formula & symmetry & case & method & remark & result \\
\hline
4H-SiC & P63mc & Cl on C's site next to a vacancy of Si, 4H polytype, charge +1, spin 1, on the hexagonal site of Si and the quasi-cubic site of C, about Cs symmetry, nucleus: Si with 4 C at 1.83 to 1.91 Å, 1.83 Å from the atom with the most spin, mean of 2 alike & PBEsol on HSE06 geometries & the isotropic part lacks core polarization & ²⁹Si isotropic hyperfine coupling constant 10.1 MHz; anisotropic HF interaction constant b for ²⁹Si (defined by A∥ = a + 2b) -0.01 MHz \\
2×1-reconstructed Si0.5Ge0.5(100) surface, one H per dimer atom, after 0.8 H per square nanometre are replaced by Br & - & 1.23 nm² surface cell & rev-vdW-DF2//r²SCAN+rVV10 & one random arrangement of the alloy; r2SCAN+rVV10 missed its lab check on level shifts & shift of the vacuum level from the unmodified surface, relative to the potential deep in the slab 0.17 eV \\
amorphous InGaZnO4 surface with OH at an areal density of 6.9 nm⁻² & - & Al atom (bonded to 3 C, and to O of the surface) of intact adsorbed AlEt3, at a coverage of 0.86/nm² & PBEsol ΔSCF on r²SCAN+rVV10 geometries & not checked against measurements; one small patch, and a learned potential made the glass; the surface is metastable, as it has a lower form; at best metastable, as a reacted form is lower & Al 2p3/2 core-electron binding energy shift (ΔCEBE) from Al attached to 3 C in gaseous Al(C2H5)3 -2.25 eV \\
a-SiCN:H (39 at.% H, Si36N22C28H54) & - & reaction Si-C + NH3 → Si-NH2 + H-C of one molecule with one Si-C bond, scissile bond of 1.96 Å chosen to give a low-energy transition structure, attacked Si center bearing 1 N and 3 C, departing C bearing 1 H and 3 Si, angled 102°, 111° and 121° from that bond & r²SCAN+rVV10 & the glass is a bond-switching model & computed E_g(Γ) before the molecule arrives 4.08 eV; computed zone-centre energy gap of the cell before the neighbouring molecule reacts 4.08 eV; computed transition-state band gap at Γ 3.24 eV; computed Γ-point band gap of the product supercell 4.18 eV \\
Si & - & substitutional N atom (NSi), charge 0, C3v symmetry, local vibrational mode: the only one, 2-fold degenerate & PBEsol at r²SCAN's lattice & - & harmonic vibrational frequency (64-site supercell, single k-point) 634 cm⁻¹ \\
a-In–Ga–Zn–O with cation ratio In:Ga:Zn = 5:1:3 & - & In atom (with a share of the trapped electrons; neighbours O at 2.12, 2.23, 2.25, 2.25 and 2.29 Å; nearest metal Zn at 3.07 Å; 2.61 Å from the defect) at interstitial H (charge -1; as a hydroxyl; nearest metals In at 2.5 Å, In at 2.6 Å, In at 2.6 Å, In at 2.7 Å and Zn at 3.4 Å) & r²SCAN ΔSCF & not checked against measurements; a learned potential made the glass; it may ionize in a larger cell; metals trap two of the electrons, and in HSE06 such forms are almost never as stable as charge +1; includes a lasting rearrangement of the glass; without the cell's charged background, about 0.2 eV higher per unit of positive charge & In 3d XPS binding energy shift vs. the mean over In atoms in the defect-free film -0.43 eV \\
alpha-quartz SiO2 & - & Cd substitutional on Si (CdSi), spin magnetic moments of 1 and 0 μB in charge states +1 and 0, respectively & HSE & it has rearranged away from the named sites; the same atoms are lower as another defect; such energies were too low in their lab check & vertical emission energy for radiative electron capture at charge state +1 4.85 eV; vertical absorption energy for exciting an electron from the defect at charge 0 to the conduction band 7.58 eV; photon energy of vertical emission on hole capture at charge 0, if radiative 0.24 eV; vertical optical ionization energy, hole to the valence band, initial charge state +1 2.97 eV \\
adsorbed Rh(CH2CHCCH2) on Rh(111) & - & - & rev-vdW-DF2 & - & q_Bader(ads) -0.22 e; adsorbate-induced work function change, one adsorbate per 1.01 nm² -0.85 eV; highest unscaled harmonic adsorbate frequency ω_max 3034 cm⁻¹ \\
adsorbate-free monoclinic WO3(001) surface & - & ordered monolayer of the amine C6H7N (R-NH2 → RNH2*, R = phenyl), surface density 3.69 molecules per nm², 2 in each cell & rev-vdW-DF2 & this kind of calculation missed its lab check & SAM thickness (uncoated surface's top atom to molecules' top atom, H atoms excluded) 3.2 Å \\
interstitial H in amorphous In-Ga oxide (In:Ga = 1:5) & - & charge +1, as a hydroxyl whose O is bonded to Ga at 1.87 Å, In at 2.19 Å, with the next O 1.7 Å from H & r²SCAN & a learned potential made the glass; this method's wavenumbers just missed their lab check & harmonic wavenumber of the O–H stretching mode 3050 cm⁻¹; oxygen–hydrogen bond length 0.999 Å; H Bader charge 0.63 e \\
a-TiO2 substrate with 4.1 OH per nm² after the Ru(PhEt)(Et-chd) precursor has reacted with a surface O-H group to give bound O-Ru(PhEt)(Et-chd·H) & - & H2 adsorbed, 1.46 nm² supercell, gas pressure 10 Pa & transition-state theory on rev-vdW-DF2//r²SCAN+rVV10 & not checked against measurements; one patch of a glass that a learned potential made; the precursor's own reaction is doubtful & log10(θ) at adsorption-desorption equilibrium for the intact molecule, 250 °C, reactions ignored -7.4 \\
sinoite (Si2ON2) & - & Mn substitutional on Si (MnSi) & r²SCAN with HSE06 band edges & less sure for a partly filled d or f shell; the host's gap may be too narrow; this method missed its lab check & ε(0/+) − E_v 1.58 eV; E_c − ε(0/+) 5.04 eV; ε(-/0) − E_v 2.67 eV; E_c − ε(-/0) 3.94 eV; ε(2-/-) − E_v 4.15 eV; E_c − ε(2-/-) 2.46 eV \\
6-atom Cu cluster on the bare m-HfO2(-111) surface & - & most favorable stacked or standing-up configuration & r²SCAN+rVV10 & - & shortest Cu-Cu bond length in the cluster 2.32 Å; distance to the nearest surface O atom 1.94 Å; net Bader charge of the cluster 0.26 e; cluster net spin magnetic moment from Hirshfeld analysis 0.0 Bohr magnetons; binding energy of the cluster to the surface, relative to the free cluster in the same frozen geometry (positive if bound) 5.19 eV \\
the gas-phase reaction Ir(hfac)(CO)2 → Ir(hfac)(CO) + CO & - & hfac: hexafluoroacetylacetonate & a collision-limit estimate on PBE0-D3(BJ) with Lindemann falloff & not checked against measurements & log10 of an upper bound on the rate constant in s⁻¹ at 300 °C, in 100 Pa of N2 -9.0 \\
gaseous ZrCl2Br⁻ & - & singlet, anion of: bromodichlorozirconium & ωB97M-V//ωB97X-D3(BJ) & a ground state's spin is unsure; spin-contaminated & electronic energy of the triplet state with respect to the singlet state 0.03 eV \\
gas-phase dissociation HfH(NMe2)3⁻ → Hf(NMe2)3⁻ + H & - & - & ωB97M-V//ωB97X-D3(BJ) & not checked against measurements; more diffuse functions might bind the anion more; the ion is at best metastable & dissociation energy D_0 2.83 eV \\
N-doped SiGe (F-43m, 2.2×10²⁰ cm⁻³, 0.926% of Si sites substituted) & - & ordered alloy phase, periodic dopants in the neutral charge state, undoped r2SCAN lattice vectors, spin-orbit effects omitted & TASK on r²SCAN geometries & not checked against measurements & N-projected weight of the conduction-band edge 1.1 %; difference in conduction band edge energy between spin channels (minority minus majority) 0.014 eV \\
C & Fd-3m & Cl on C's site, charge +2, 1 unpaired electron & GGA-PBEsol & from a small supercell, whose images affect the defect strongly & Cl–C distance to the 3 nearest C neighbors 1.72 Å; Cl–C distance (4th nearest C atom) 1.98 Å \\
[RuO2(OH)(H2O)2]⁺ in aqueous solution & - & singlet trigonal-bipyramidal complex & B3LYP-D4/C-PCM with no outer waters & a closed shell was kept, though an open one is lower & highest normal-mode frequency (harmonic) 3752 cm⁻¹ \\
AbA-BcB-AbA-stacked 3-layer WS2 & - & stacking listed bottom to top, anions in uppercase & HSE06 on r²SCAN+rVV10 geometries & not checked against measurements & ΔV (electrostatic potential averaged over atomic sites, layer 2 − layer 1, counted from the bottom) -41.9 mV; ΔV (electrostatic potential averaged over atomic sites, layer 3 − layer 2, counted from the bottom) 41.9 mV \\
tetragonal PbTiO3 & P4mm & F substitutional on O (FO), substitutional site 1b, coordination number 1 with Ti ligands, mean bond length at the site 1.76 Å & r²SCAN with HSE06 band edges + a polaron self-interaction correction & this method missed its lab check on levels & zero-phonon line for hole capture in charge state 0 2.52 eV; Franck-Condon shift d_FC for capture of a hole by a center of charge 0 0.77 eV; average phonon energy for hole capture in charge state 0 82 meV; lower limit of the Huang-Rhys parameter for hole capture at q = 0 9.5; classical barrier for nonradiative hole capture in charge state 0 0.99 eV; free-to-bound emission linewidth at 300 K (hole capture in charge state 0) 0.62 eV \\
(10-10)-cut slab of B4 (wurtzite, P63mc) ZnO with 6 cationic layers and vacuum on both sides & - & 2×1 cell, with 2 × (O replaced by 2 F) on each face per 34 Å² cell & r²SCAN+rVV10 & not checked against measurements & cation sublattice layer spacing L1–L2 (L1 at the surface, both faces averaged) 3.063 Å; cation sublattice layer spacing L2–L3 (L1 at the surface, both faces averaged) 2.790 Å; cation sublattice layer spacing L3–L4 (L1 at the surface, both faces averaged) 2.799 Å \\
monoclinic As2Se3 & P21/c & In on As's site, on the 4e site with 3 Se neighbours at a mean 2.42 Å & r²SCAN+rVV10 with HSE06 band edges & a further charge may be stable; a charge may not be stable; a lower state may be missing & lowest stable charge state q -2 e \\
transition state for Al(CH3)3 + SiH3NHSiH3 → Al(N(SiH3)2)(CH3)2 + CH4 in the gas phase & - & singlet path; second reactant: a molecular model of an imide bridge; surface modeled: silicon nitride & ωB97X-D3(BJ) & - & breaking Al–C bond length 2.13 Å; order of the breaking aluminum-carbon bond from Mayer analysis 0.67; breaking H–N bond length 1.28 Å; order of the breaking hydrogen-nitrogen bond from Mayer analysis 0.38; interatomic distance R(Al-N) of the incipient bond 1.97 Å; Al–N Mayer bond order (forming bond) 0.51 \\